DFT results

Crystal & Symmetry & System & Method & Result \\
\hline
monoclinic CaSb$_2$ & No. 11 & (010) slab, slab thickness = 6.4 Å & PBE & ⟨d$_{NN}$⟩ 3.091 Å; film thickness measured between the outermost atomic centers 4.569 Å; minimum interatomic distance 2.855 Å \\
TiCuAl & P3m1 & neutral Ti vacancy, 27-atom cell, from the pure elements & SevenNet-l3i5 (machine-learned potential) & ΔE$_f$ 1.41 eV \\